HfVCr2N2 (space group Amm2), on the lattice of HfVMo2N2 by PBEsol → ⟨dNN⟩ 2.019 Å, mean Cr-site bond distance (CN = 3) 2.078 Å
Zr2TiPt4Si4 (space group Immm, no. 71), uniaxial [010] strain of +2.4%, laterally clamped by r2SCAN → ⟨dNN⟩ 2.511 Å, shortest center-to-vertex distance in the Si coordination polyhedron 2.366 Å, first-shell Si bond distance (max.) 2.988 Å
TiNb11 (space group Cmmm, no. 65), uniaxial [100] strain of -3%, laterally clamped by r2SCAN → ⟨dNN⟩ 2.798 Å, first-shell Nb bond distance (max.) 2.887 Å
AgAu2InBi2 (space group P-4m2, no. 115), in the AgAu2InSb2 lattice by PBEsol → ⟨dNN⟩ 2.828 Å, mean Bi-site bond distance (CN = 4) 2.829 Å
Rb2AsGeH (space group P21/m, no. 11), in the Rb2AsSnH lattice by r2SCAN → ⟨dNN⟩ 2.373 Å, average distance from the Ge site to the atoms in its nearest-neighbour shell 1.647 Å
CaWO4 (space group I41/a, no. 88), strained +6.75% in shear between [110] and [001] by r2SCAN → ⟨dNN⟩ 1.894 Å, shortest center-to-vertex distance in the O coordination polyhedron 1.794 Å, first-shell O bond distance (max.) 1.804 Å
hexagonal WO3 (space group P6/mmm, no. 191), strained +2.25% in shear between [1-100] and [0001] by HSE06 → ⟨dNN⟩ 1.897 Å, shortest center-to-vertex distance in the O coordination polyhedron 1.895 Å, first-shell O bond distance (max.) 1.898 Å
α-SeO2, strained +2.25% in shear between [110] and [001] by r2SCAN+D3(BJ) → ⟨dNN⟩ 1.695 Å, shortest center-to-vertex distance in the Se coordination polyhedron 1.639 Å, first-shell Se bond distance (max.) 1.808 Å
antifluorite Mg2C, -2.25% (001) biaxial strain, out-of-plane dimension fixed by HSE06 → ⟨dNN⟩ 2.308 Å, shortest center-to-vertex distance in the C coordination polyhedron 2.308 Å, first-shell C bond distance (max.) 2.308 Å
BaMg6Ag4 (space group P-6m2, no. 187), strained +6.75% in shear between [11-20] and [0001] by r2SCAN → ⟨dNN⟩ 2.862 Å, shortest center-to-vertex distance in the Ag coordination polyhedron 2.737 Å, first-shell Ag bond distance (max.) 2.982 Å
BeCd5Te6 (space group P3m1, no. 156), +2.4% (11-20) biaxial strain, out-of-plane dimension fixed by r2SCAN → ⟨dNN⟩ 2.778 Å, shortest center-to-vertex distance in the Cd coordination polyhedron 2.851 Å, first-shell Cd bond distance (max.) 2.891 Å
Hf5Ga2B3 (space group R-3m), on the lattice of Hf5Ga2C3 by r2SCAN → ⟨dNN⟩ 2.412 Å, mean B-site bond distance (CN = 6) 2.318 Å
Ta3Nb4Ir6 (space group R-3m, no. 166), in the Ta3Nb4Co6 lattice by r2SCAN → ⟨dNN⟩ 2.506 Å, mean Ir-site bond distance (CN = 12) 2.660 Å
In2Ga4SeS5 (space group Cm, no. 8), strained +1.8% in shear between [010] and [100] by r2SCAN+D3(BJ) → ⟨dNN⟩ 2.387 Å, shortest center-to-vertex distance in the In coordination polyhedron 2.492 Å, first-shell In bond distance (max.) 2.604 Å
L12 TiCo3, uniaxial [111] strain of +1.5%, laterally clamped by PBEsol → ⟨dNN⟩ 2.508 Å, shortest center-to-vertex distance in the Ti coordination polyhedron 2.508 Å, first-shell Ti bond distance (max.) 2.533 Å
MgSnO2 (space group Imma), on the lattice of CdSnO2 by HSE06+D3 → ⟨dNN⟩ 2.074 Å, mean Mg-site bond distance (CN = 4) 2.023 Å
Mn2FeNi2CoAl2 (space group P-4m2, no. 115), in the Mn2FeIr2CoAl2 lattice by PBEsol → ⟨dNN⟩ 2.518 Å, mean Ni-site bond distance (CN = 8) 2.523 Å
Cs6BiSbSe6 (space group R3m, no. 160), in the Cs6BiSbTe6 lattice by r2SCAN → ⟨dNN⟩ 3.056 Å, average distance from the Se site to the atoms in its nearest-neighbour shell 2.629 Å
CdZn2Se3 (space group P3m1, no. 156), in the CdZn2S3 lattice by PBEsol → ⟨dNN⟩ 2.361 Å, mean Se-site bond distance (CN = 4) 2.395 Å
RbKSrCr2O8 (space group R3m, no. 160), +4.5% (0001) biaxial strain, out-of-plane dimension fixed by HSE06 → ⟨dNN⟩ 1.864 Å, shortest center-to-vertex distance in the Cr coordination polyhedron 1.597 Å, first-shell Cr bond distance (max.) 1.643 Å
HfC12 (space group Fm-3m), on the lattice of HfB12 by r2SCAN → ⟨dNN⟩ 1.550 Å, mean C-site bond distance (CN = 5) 1.793 Å
InGa4P2As3 (space group Imm2, no. 44), in the InGa4P2Sb3 lattice by r2SCAN → ⟨dNN⟩ 2.530 Å, mean As-site bond distance (CN = 4) 2.615 Å
BeHgCuSe3 (space group Imm2), on the lattice of BeHgCuS3 by r2SCAN → ⟨dNN⟩ 2.243 Å
CuAlS2 (space group P42/m, no. 84), in the CuAlSe2 lattice by r2SCAN → ⟨dNN⟩ 2.183 Å, mean S-site bond distance (CN = 3) 2.245 Å
Fe5B2Si (space group I4/mcm, no. 140), uniaxial [100] strain of +2.4%, laterally clamped by r2SCAN → ⟨dNN⟩ 2.111 Å, shortest center-to-vertex distance in the B coordination polyhedron 1.853 Å, first-shell B bond distance (max.) 2.275 Å
Ir2Pb (space group Pnma, no. 62), in the Ir2Sn lattice by r2SCAN → ⟨dNN⟩ 2.714 Å, mean Pb-site bond distance (CN = 12) 2.851 Å
Ti2NbMoS8 (space group Pmm2, no. 25), uniaxial [100] strain of +2%, laterally clamped by r2SCAN+rVV10 → ⟨dNN⟩ 2.432 Å, shortest center-to-vertex distance in the S coordination polyhedron 2.417 Å, first-shell S bond distance (max.) 2.480 Å
SrGa2O4 (space group Pnma, no. 62), in the CaGa2O4 lattice by r2SCAN → ⟨dNN⟩ 2.034 Å, mean Sr-site bond distance (CN = 8) 2.475 Å
Ba2SrZr2TiO9 (space group P-3m1, no. 164), in the Ba2SrZr2PbO9 lattice by HSE06 → ⟨dNN⟩ 2.243 Å, mean Ti-site bond distance (CN = 6) 2.027 Å
Mg5Hg2Se7 (space group R3m, no. 160), in the Cd5Hg2Se7 lattice by HSE06 → ⟨dNN⟩ 2.652 Å, mean Mg-site bond distance (CN = 4) 2.649 Å
Mo4ReS9Te (space group Cm, no. 8), -2.4% (001) biaxial strain, out-of-plane dimension fixed by rVV10 → ⟨dNN⟩ 2.439 Å, shortest center-to-vertex distance in the Re coordination polyhedron 2.402 Å, first-shell Re bond distance (max.) 2.429 Å
alpha-Ta2C, strained +3.38% in shear between [1-100] and [0001] by r2SCAN → ⟨dNN⟩ 2.186 Å, shortest center-to-vertex distance in the Ta coordination polyhedron 2.186 Å, first-shell Ta bond distance (max.) 2.202 Å